| Crystal | Symmetry | Case | Theory | Remark | Result | expt. |
|---|---|---|---|---|---|---|
| tetragonal Rb2UO4 (rubidium monouranate) | No. 139 | - | revTPSS | - | volume 19.2 Å³/atom | - |
| Bi2GeTe4 | I-4m2 | - | r2SCAN meta-GGA | - | lattice constant a 6.203 Å; lattice constant c 12.22 Å; density 7.069 g/cm³; mean distance to the nearest neighbour 3.044 Å | Bi2GeTe4 (trigonal, R-3m): density = 7.512 g/cm³ (calculated from X-ray cell) |
| rhombohedral CNb2S2 | No. 166 | +1.6% uniaxial strain parallel to [11-20] | DFT-LDA | - | density of states within about 0.2 eV of the Fermi level 0.331 states/eV per atom | - |
| rhombohedral AsB2Sb | No. 160 | - | DFT-LDA | doubtful: it includes the strain energy of another functional's geometry | energy of formation 0.25 eV/atom | - |